DFT results

Calculations on CrCl2 [P21/c] with r2SCAN+rVV10 yield a magnetization M of 0.0 μB/atom.
With r2SCAN+U, we obtain for the manganese chromium oxide Mn3CrO8 [P2/m] a max. atomic moment of 2.60 Bohr magnetons, a net magnetization of 0.49 T and an energy advantage of parallel spin alignment over the best alternative arrangement of -20 meV per magnetic atom.
Calculations on the potassium copper tantalum selenide KCu2TaSe4 [Ama2] with DFT-PBE yield a magnetization M of 0.0 μB/atom.
With DFT-r2SCAN, we obtain for the Mg-Ni-Rh-In compound MgNiRhIn [F-43m] a magnetization M of 0.1 μB/atom.
With DFT-PBE, we obtain for NbOsB [Pmma] a formation energy of -0.5 eV/atom.
Calculations on RbMnF6 [P-1] with r2SCAN+U (remark: the magnetic order is undecided) yield a magnetization M of 0.2 μB/atom.
Calculations on the terbium nickel hydride TbNiH3 [Cmcm] with DFT-PBE (remark: 4f moments left out) yield a magnetization M of 0.1 μB/atom.
With r2SCAN+U, we obtain for SrMnCl6 [R3] a volume per atom of 26 Å³/atom.
Calculations on ScPdAl [Pnma] with DFT-r2SCAN yield a shear modulus of elasticity of 30.8 GPa and an E of 85 GPa.
With DFT-HSE06, we obtain for orthorhombic BaZn2As2 a theoretical direct band gap of 0.73 eV.
Calculations on MoB3P5 [P3m1] with DFT-r2SCAN yield a volumetric mass density of 3.97 g/cc, an E_hull (compound itself excluded from the hull) of 36 meV per atom and a cohesive energy (E_coh) of 5.04 eV/atom.
With DFT-r2SCAN, we obtain for the Lu-Fe-Co compound LuFe3Co2 [P6/mmm] a volume per atom of 14 Å³/atom.
Calculations on the sodium lutetium tungsten oxide NaLuW2O8 [C2/c] with DFT-HSE06 yield a theoretical direct band gap of 6.20 eV and a volumetric mass density of 5.24 g/cc.
With r2SCAN+U, we obtain for the zinc nickel oxide Zn3Ni4O8 [R-3m] a magnetization M of 0.0 μB/atom.
Calculations on CrBO3 [R-3c] with r2SCAN+U yield a volumetric mass density of 4.24 g/cc and an E_hull (compound itself excluded from the hull) of -39 meV per atom.
With DFT-r2SCAN, we obtain for the barium titanium niobium oxide Ba2Ti2Nb3O9 [P4/mmm] a volumetric mass density of 6.37 g/cc, an E_hull (compound itself excluded from the hull) of 10 meV per atom, a cohesive energy (E_coh) of 6.61 eV/atom and a density of states at the Fermi level of 0.28 per eV per atom.
Calculations on TlCl [Fm-3m] with DFT-r2SCAN yield a magnetization M of 0.0 μB/atom.
With r2SCAN+rVV10, we obtain for Ba2Ga6Se11 [P1] a theoretical band gap Eg of 2.1 eV.
Calculations on rhombohedral GaF3 (ISPIN = 1) with r2SCAN+U yield a theoretical direct band gap of 6.24 eV. Measurements on GaF3 (R-3c) find a band gap of 9.8 eV.
With r2SCAN+rVV10, we obtain for FrLiCl2 [I-4m2] a magnetization M of 0.0 μB/atom.
Calculations on Li4Ir3SnC [P3m1] with DFT-r2SCAN yield a volume per atom of 14 Å³/atom.
With DFT-PBE, we obtain for the Ti-V compound TiV [P4/nmm] a formation energy of 0.0 eV/atom.
With DFT-PBE, we obtain for the europium iron osmium boride EuFe2Os2B4 [P-4] an incompressibility of 219 GPa.
Calculations on the rubidium potassium sodium oxide Rb2KNaO2 [Ibam] with DFT-PBE yield a formation energy of -1.0 eV/atom.
With DFT-r2SCAN, we obtain for the barium cerium europium oxide BaCe2EuO6 [R3] a formation energy of -3.4 eV/atom.
With DFT-r2SCAN, we obtain for the beryllium aluminum sulfide BeAl2S4 [Pmn21] a volume per atom of 19 Å³/atom.
Calculations on Mn2Co3CuAl2 [Pn-3m] with DFT-r2SCAN yield a formation energy of -0.3 eV/atom.
Calculations on Rb2GeBr6 [Fm-3m] with HSEsol yield a theoretical direct band gap of 1.79 eV, a volumetric mass density of 4.21 g/cc and an E_hull (compound itself excluded from the hull) of 18 meV per atom.
Calculations on Bi2O2Se [Pnma] with r2SCAN+rVV10 yield a volumetric mass density of 8.87 g/cc, an E_hull (compound itself excluded from the hull) of 99 meV per atom and a cohesive energy (E_coh) of 3.72 eV/atom.
With DFT-r2SCAN, we obtain for the strontium niobium molybdenum oxide Sr2NbMoO6 [P-1] a volumetric mass density of 5.89 g/cc and a cohesive energy (E_coh) of 6.19 eV/atom.
Calculations on CsTaF6 [R-3] with DFT-r2SCAN yield a volume per atom of 18 Å³/atom.
With DFT-r2SCAN, we obtain for Ti3Pt3Al2 [P63/mcm] a theoretical band gap Eg of 0.0 eV.